| compound | case | functional | remark | result |
|---|---|---|---|---|
| amorphous HfO2 with 6.7 OH per nm² | reaction SiMe2(nOct)(NMe2) → SiMe2(nOct)* + NMe2* (SiMe2(nOct)(NMe2) = (dimethylamino)dimethyl(octyl)silane), 2.39 nm² cell, gas at 10 Pa | transition-state theory on optB88-vdW//r2SCAN+rVV10 | r2SCAN+rVV10 missed its lab check on sticking probabilities; includes a rearrangement of the surface; one patch of a glass that a learned potential made; other bonds change too; the product can fall back, so it assumes a further step that takes 1 s; with estimated vibrations | log₁₀ of the net reaction rate per surface site (s⁻¹) at 150 °C, side reactions ignored -13.3; log₁₀ of the net reaction rate per surface site (s⁻¹) at 250 °C, side reactions ignored -11.3; log₁₀ of the net reaction rate per surface site (s⁻¹) at 350 °C, side reactions ignored -10.3; log₁₀ of the net reaction rate per surface site (s⁻¹) at 450 °C, side reactions ignored -11.3 |
| α-cristobalite SiO2(101) with 4.9 single silanols per nm² | reaction O-H* + Ru(tmm)(CO)3 → O-Ru(CO)3(tmm·H)* (Ru(tmm)(CO)3 = tricarbonyl(trimethylenemethane)ruthenium) at a full inhibitor layer of (dimethylamino)trimethylsilane (bound by SiMe3(NMe2) + H* → SiC3H9* + C2H7N; 2.5 per nm²), less one molecule per cell,, 1.63 nm² cell, gas at 10 Pa | transition-state theory on rev-vdW-DF2//r2SCAN+rVV10 | not checked against measurements; the product can fall back, so it assumes a further step that takes 1 s; with estimated vibrations | log₁₀ of the net reaction rate per surface site (s⁻¹) at 150 °C, side reactions ignored -10.1; log₁₀ of the net reaction rate per surface site (s⁻¹) at 250 °C, side reactions ignored -10.8; log₁₀ of the net reaction rate per surface site (s⁻¹) at 350 °C, side reactions ignored -11.3 |